Computed values

compound; symmetry; system; theory; energy of substitution [eV]
Cd2Zn4SeTe5; P1; Sb-for-Zn substitution (site 1 of 4), 1 out of 8; DFT-PBEsol; 2.10